At the GGA-PBEsol level, Mg2PbSeTe2 [Imm2, no. 44] (+2% axial strain in the [010] direction) shows a ΔE vs. the undeformed cell of 0.753 meV/atom and a σ_uniaxial (tensile > 0) of 0.341 GPa.

At the CHGNet 0.3.0 (machine-learned potential) level, Ti2HfZrO8 [P-1, no. 2] ((001)-plane biaxial strain: +1%) shows a ΔE vs. the undeformed cell of 2.125 meV/atom and an avg. in-plane stress (+ = tension) of 2.845 GPa.

At the PET-OMat-S (machine-learned potential) level, Sb4GaVO10 [Cm] (-2.4% biaxial strain in the (001) plane, other dimensions held) shows a ΔE vs. the undeformed cell of 6.415 meV/atom and an avg. in-plane stress (+ = tension) of -3.004 GPa.

According to PET-OMAD-S (machine-learned potential), Ge3Si2 [R-3m] (+2.4% biaxial strain in the (0001) plane, other dimensions held) has a ΔE vs. the undeformed cell of 13.44 meV/atom and an avg. in-plane stress (+ = tension) of 3.980 GPa.

At the EAM (force field) level, AgNi2Pt6Fe3 [C2/m, no. 12] ((010)-plane biaxial strain: -1.2%) shows a ΔE vs. the undeformed cell of 3.509 meV/atom and an avg. in-plane stress (+ = tension) of -3.508 GPa.

According to rigid-ion Morse (force field), MgO (magnesium oxide) ((001)-plane biaxial strain: -2.4%) has a ΔE vs. the undeformed cell of 12.44 meV/atom and an avg. in-plane stress (+ = tension) of -9.262 GPa.

At the EAM (force field) level, CsCl-type MgPd [Pm-3m] (+3% uniaxial strain along [001]) shows a ΔE vs. the undeformed cell of -0.811 meV/atom and a σ_uniaxial (tensile > 0) of -0.519 GPa.

According to MACE-MPA-0 (machine-learned potential), TiMoAl6 [P4/mmm] (+1% uniaxial strain along [001]) has a ΔE vs. the undeformed cell of 1.225 meV/atom and a σ_uniaxial (tensile > 0) of 2.594 GPa.

At the EAM (force field) level, Mo2W [P-3m1, no. 164] (+1.2% axial strain in the [0001] direction) shows a ΔE vs. the undeformed cell of 2.276 meV/atom and a σ_uniaxial (tensile > 0) of 3.802 GPa.

At the PET-OMat-S (machine-learned potential) level, FeNi2 [Cmmm] (+1.5% biaxial strain in the (100) plane, other dimensions held) shows a ΔE vs. the undeformed cell of 5.910 meV/atom and an avg. in-plane stress (+ = tension) of 5.553 GPa.

At the PW91 level, AlZnScO4 [R3m, no. 160] (under biaxial strain of -3% in the (0001) plane, other dimensions fixed) shows a ΔE vs. the undeformed cell of 26.65 meV/atom and an avg. in-plane stress (+ = tension) of -13.73 GPa.

According to PET-OMAD-S (machine-learned potential), ordered Hg0.375Zn0.625S [Pm, no. 6] (+3% axial strain in the [010] direction) has a ΔE vs. the undeformed cell of 3.750 meV/atom and a σ_uniaxial (tensile > 0) of 1.881 GPa.

At the PBE+D3(BJ) level, In6Te2Se3S [Cm] (-3% biaxial strain in the (010) plane) shows a ΔE vs. the undeformed cell of 9.508 meV/atom and an avg. in-plane stress (+ = tension) of -1.692 GPa.

According to PET-MAD-S 1.6 (machine-learned potential), Ti2VCN2 [P-3m1] (-1.6% uniaxial strain along [0001]) has a ΔE vs. the undeformed cell of 2.581 meV/atom and a σ_uniaxial (tensile > 0) of -5.485 GPa.

At the GGA-PBEsol level, ZrGeO4 (zirconium germanate) [Cmmm, no. 65] (+2% axial strain in the [100] direction) shows a ΔE vs. the undeformed cell of 4.249 meV/atom and a σ_uniaxial (tensile > 0) of 6.407 GPa.

At the PET-OMAD-S (machine-learned potential) level, Y2O3 [R-3c] (+1.5% biaxial strain in the (0001) plane, other dimensions held) shows a ΔE vs. the undeformed cell of 7.928 meV/atom and an avg. in-plane stress (+ = tension) of 5.689 GPa.

At the MACE-MPA-0 (machine-learned potential) level, ordered Sn0.5Si0.5O2 [C2, no. 5] (under biaxial strain of -3% in the (001) plane, other dimensions fixed) shows a ΔE vs. the undeformed cell of 5.833 meV/atom and an avg. in-plane stress (+ = tension) of -1.694 GPa.

At the PET-OMat-S (machine-learned potential) level, Ni3MgO4 [R-3m, no. 166] ((11-20)-plane biaxial strain: -2.4%) shows a ΔE vs. the undeformed cell of 11.19 meV/atom and an avg. in-plane stress (+ = tension) of -8.303 GPa.

At the rigid-ion Morse (force field) level, Zr2SrBaO6 [Fm-3m, no. 225] ((111)-plane biaxial strain: +0.8%) shows a ΔE vs. the undeformed cell of 1.703 meV/atom and an avg. in-plane stress (+ = tension) of 2.322 GPa.

According to SevenNet-l3i5 (machine-learned potential), NbTaLi2O6 [R-3, no. 148] ((0001)-plane biaxial strain: +2%) has a ΔE vs. the undeformed cell of 6.023 meV/atom and an avg. in-plane stress (+ = tension) of 4.266 GPa.

According to GGA-PBEsol, Sr3HfTiO7 [I4mm] (+1.2% biaxial strain in the (001) plane) has a ΔE vs. the undeformed cell of 3.585 meV/atom and an avg. in-plane stress (+ = tension) of 3.571 GPa.

At the PET-MAD-S 1.6 (machine-learned potential) level, Cu5Ge2 [R-3m, no. 166] (under biaxial strain of -3.6% in the (0001) plane, other dimensions fixed) shows a ΔE vs. the undeformed cell of 35.40 meV/atom and an avg. in-plane stress (+ = tension) of -13.04 GPa.

At the SevenNet-0 (machine-learned potential) level, Li3Te4TaO12 [P1] (-2.25% biaxial strain in the (001) plane, other dimensions held) shows a ΔE vs. the undeformed cell of 2.541 meV/atom and an avg. in-plane stress (+ = tension) of -1.307 GPa.

According to rigid-ion Morse (force field), Sn2GeSiO8 [Pm, no. 6] ((001)-plane biaxial strain: +1.5%) has a ΔE vs. the undeformed cell of 5.250 meV/atom and an avg. in-plane stress (+ = tension) of 5.315 GPa.